DFT results

vdW-DF2 run on HNEtMe adsorbed on bare cubic TaN(100), distorted, coverage 0.65 per nm², intact (remark: the thin slab distorts; the surface is metastable, as it has a lower form) finished: shortest N_ads–Ta_surf bond distance = 2.45 Å